DFT results

crystal  symmetry  system  observed  functional  remark  result
oxygen vacancy near the a-HfO2/a-SiO2 interface  -  2.0 Å into the amorphous HfO2 from interface 1, total charge +1, reaction: H in the O vacancy → the vacancy + H on a nearby anion  -  r²SCAN  one path at one site in one model; the products have a lower arrangement; only H's modes are counted; not checked against measurements  vibrational zero-point term in the forward activation barrier for ¹H -0.064 eV; ZPE(TS) − ZPE(initial state), D isotope -0.045 eV; ZPE(transition state) − ZPE(final state) for hydrogen -0.182 eV; zero-point vibrational energy correction to the reverse activation barrier, deuterium isotope -0.129 eV; ZPE correction to the reaction energy (H) 0.118 eV; zero-point energy contribution to ΔE of reaction, with deuterium 0.083 eV
interstitial H near the interface of SiO2 on Si0.75Ge0.25(001) strained to Si  -  1.9 Å into the amorphous SiO2 from interface 2, bonded to 1 O at charge +1, bonded to 1 Si at charge -1, Fermi level at the VBM of Si0.75Ge0.25, against H2 molecules  -  HSE06  one site in one model; a lower state of another sort isn't counted; the H stays a proton, with its electrons on the stack's own atoms; not checked against measurements  E_form(q = 0) 1.50 eV
amorphous Ga-Zn oxide (Ga:Zn = 2:1)  -  O atom (bonded to 2 Ga and 1 Zn at 1.83 to 2.16 Å), defect-free, quenched sample 1  -  r²SCAN  such values missed their lab check; a learned potential made the glass  NQCC C_Q for ¹⁷O 3.75 MHz; electric-field-gradient (EFG) asymmetry η 0.75
N-bound MoF5 fragment from the reaction of MoF6 with surface N-H (byproduct HF) on amorphous Si3N4 having 4.3 NH2 and 4.3 NH per nm²  -  reaction MoF5* + H2 → MoHF4* + HF, 1.16 nm² supercell  -  HSE06-D3(BJ)//r2SCAN+rVV10  not checked against measurements; its edge-sharing tetrahedra may be unusually reactive; one patch of a glass that a learned potential made; the precursor's own reaction is doubtful; the saddle may be that of another motion; the slab has a lower form  activation barrier relative to the adsorbed state 0.98 eV; transition-state energy referenced to the reactants at infinite separation 0.88 eV
InGaZnO4  P2/m  Al on Ga's site next to Zn on Ga's site, Ga and Zn ordered in rows, charge -1, atom: O with 3 Zn at 1.94 to 1.98 Å and 1 Al at 1.95 Å, 2.0 Å from the defect  -  HSE06 ΔSCF on r2SCAN geometries  such values missed their lab check  O 1s core-level shift relative to the same site in the perfect crystal -0.68 eV; O 1s BE shift referenced to the mean over O sites in the pristine host -0.62 eV
hydroxylated wurtzite ZnO(0001) (5.6 bridging OH nm⁻²)  -  reaction O-ZnEt* + OH → O-Zn(OH)* + Et (ligand's substitution by a radical; following O-H* + ZnEt2 → O-ZnEt* + C2H6; the grafted Zn is bonded to one O and one OH of the surface), 1.08 nm² surface cell  -  RPBE//r2SCAN+rVV10  not checked against measurements; the polar slab has an unscreened field  reaction energy from separated reactants to separated products -1.56 eV
cobalt monosilicide (CoSi)  P2_13  (201) facet, outer planes as cut: Si/Si/Si/Si at depths of 0.0/0.3/0.6/0.9 Å  CoSi (P213): work function 4.87 eV (polycrystal)  RPBE//rev-vdW-DF2  not checked against measurements  vacuum work function 4.6 eV
gas-phase reaction PtCl2(PMe3)2 → PtCl(PMe3)2 + Cl  -  -  -  a collision-limit estimate on CCSD(T)//PBE0-D3(BJ)  not checked against measurements  log10 of the upper limit to the high-pressure-limit rate constant (s⁻¹) at 200 °C -24.4; log10 of the upper limit to the high-pressure-limit rate constant (s⁻¹) at 300 °C -17.0; log10 of the upper limit to the high-pressure-limit rate constant (s⁻¹) at 400 °C -11.9